Y3NiCu2Al3 [P-62m] | PET-OMat-S (machine-learned potential) | formation enthalpy: -0.52 eV per atom
Cd3Se2Te2Zn [C2] | rMS-RPBEl | formation enthalpy: -0.50 eV per atom